DFT results

At the RPBE on r2SCAN+rVV10 geometries level, a shorted metal-ferroelectric-metal structure of Pca2_1 ZrO<sub>2</sub>(111) with Ru(0001) as top and bottom electrodes (6 cation planes thick, hcp Ru strained to fit the film, abrupt single-domain model, polarization counted from cubic fluorite, with 1/2 O added for each outermost cation at its top interface, polarized toward the top interface) (remark: not checked against measurements) shows an electron barrier shift ΔΦ<sub>e</sub> at the upper interface (nonstoichiometric minus stoichiometric) of 0.33 eV.

According to TASK on r2SCAN+rVV10 geometries, a shorted capacitor of polar (Pca21) Hf0.5Zr0.5O2 (001) between Ti-ended TiN(111) electrodes (8 cation planes thick, ordered alloy, rock-salt TiN strained to fit the film, abrupt single-domain model, polarization counted from cubic fluorite, with 1/2 O removed and 1/2 N added for each outermost cation at its top interface, polarized away from the top interface) (remark: not checked against measurements; the film became distorted at an interface; the reference film became distorted at an interface) has an electron barrier shift ΔΦ<sub>e</sub> at the upper interface (nonstoichiometric minus stoichiometric) of 0.21 eV.

At the LDA on r2SCAN+rVV10 geometries level, a shorted capacitor of polar (Pca21) Hf0.5Zr0.5O2 (111) between Pt(111) electrodes (6 cation planes thick, ordered alloy, fcc Pt strained to fit the film, abrupt single-domain model, polarization counted from cubic fluorite, with 1/2 O added and 1/2 H added for each outermost cation at its top interface, polarized toward the top interface) (remark: not checked against measurements; an electrode reconstructed; an electrode reconstructed in the reference capacitor) shows an electron barrier shift ΔΦ<sub>e</sub> at the upper interface (nonstoichiometric minus stoichiometric) of 0.34 eV.

According to PBEsol on r2SCAN+rVV10 geometries, WZ AlN(0001) between (0001)-oriented ruthenium plates with no voltage across them (8 cation planes thick, hcp Ru strained to fit the film, abrupt single-domain model, with 1/3 H added for each outermost cation at its top interface, polarized away from the top interface) (remark: not checked against measurements; sensitive to the k-mesh; sensitive to the k-mesh in the reference capacitor) has an electron barrier shift ΔΦ<sub>e</sub> at the upper interface (nonstoichiometric minus stoichiometric) of 0.05 eV.

According to r2SCAN+rVV10, a shorted metal-ferroelectric-metal structure of Pca2_1 Hf<sub>0.5</sub>Zr<sub>0.5</sub>O<sub>2</sub>(001) with W(110) as top and bottom electrodes (8 cation planes thick, ordered alloy, bcc W strained to fit the film, abrupt single-domain model, polarization counted from cubic fluorite, with Hf in place of all the outermost cations at its top interface, polarized toward the top interface) (remark: not checked against measurements) has an electron barrier shift ΔΦ<sub>e</sub> at the upper interface (nonstoichiometric minus stoichiometric) of -0.05 eV.

According to PBEsol on r2SCAN+rVV10 geometries, the short-circuited Pt/BaTiO<sub>3</sub>/Pt heterostructure (tetragonal P4mm film, all layers (001)-oriented) (17 cation layers with BaO termination, fcc Pt coherently strained to the film in-plane, ideal abrupt interfaces, single domain, full Pb substitution of the outermost cation plane at the top interface, polarization directed away from the bottom interface) (remark: not checked against measurements) has an electron barrier shift ΔΦ<sub>e</sub> at the upper interface (nonstoichiometric minus stoichiometric) of -0.45 eV.

At the TASK on r2SCAN+rVV10 geometries level, a short-circuited metal-ferroelectric-metal capacitor with (001)-oriented Pca21 Hf<sub>0.5</sub>Zr<sub>0.5</sub>O<sub>2</sub> and RuAl(110) electrodes (8 ML (cation planes), ordered, CsCl-type RuAl strained in-plane to the film, sharp interfaces, single domain, cubic-fluorite reference for P, 1/2 extra F per terminal cation at the top interface, P away from the top interface) (remark: not checked against measurements) shows an electron barrier shift ΔΦ<sub>e</sub> at the upper interface (nonstoichiometric minus stoichiometric) of -0.19 eV.